Simulation summary

formula; space group; system; theory; remark; result; lab value
rutile SnO2; P42/mnm; -; PBE+D2; doubtful: it includes the strain energy of another functional's geometry; energy relative to the Pa-3 structure -55.10 meV/atom; -
Al7Co4Cu3; P3m1, no. 156; uniaxially strained by +1.6% along [11-20]; EAM (force field); doubtful: it relaxed to a cell whose proportions differ from the given one's by over 8%; "energy relative to the unstrained cell 0.911 meV/atom; uniaxial stress, positive in tension 1.289 GPa"; -
LiCr3O8; Pnnm; +2% uniaxial strain along [001]; r2SCAN meta-GGA; not the ground state; "largest spin moment on one atom 2.306 μB; energy relative to the unstrained cell 2.587 meV/atom; uniaxial stress, positive in tension 3.611 GPa"; -
GaAlAs2; R3m; -2.4% biaxial strain in the (0001) plane; HSE06 hybrid DFT; -; computed band gap 1.80 eV; -
Ge3N4 (trigermanium tetranitride); I-43d, no. 220; -; PET-OMAD-S (machine-learned potential); -; volume 11.3 Å³/atom; -
Al2NP; R3m; +2.4% biaxial strain in the (0001) plane; DFT (PBEsol); -; strain normal to the (0001) plane -1.158 %; -
AlLa2O6Y; C2/m, no. 12; -; r2SCAN+rVV10; -; hole mass (harmonic mean over directions) 1.355 m_e; -
CuI6Na2Sb; P4/m, no. 83; -; PET-MAD-S 1.6 (machine-learned potential); -; volume 36.6 Å³/atom; -
Al4AsPSb2; Pm, no. 6; -; DFT (PBEsol); without LO-TO splitting; highest zone-center phonon 404 cm-1; -
theta-Al2O3; C2/m; +1% uniaxial strain along [001]; mBJ; -; hole mass (harmonic mean over directions) 3.889 m_e; -
Y2O3 (yttrium sesquioxide); Pbcn, no. 60; -; DFT-LDA; -; computed smallest direct gap 4.251 eV; Y2O3 (Ia-3): band gap 5.6 eV (approximate value)
AgCu3Ni2Sn2; Amm2, no. 38; (010) in-plane biaxial strain of -1.5%; DFT (PBE); -; volume 14.7 Å³/atom; -